Calculated properties

Compound; Symmetry; Method; Lowest zone-center optical phonon frequency (negative if imaginary) [cm⁻¹]
trigonal Cu3Ga2Ir4; P-3m1; DFT-r2SCAN; 76.12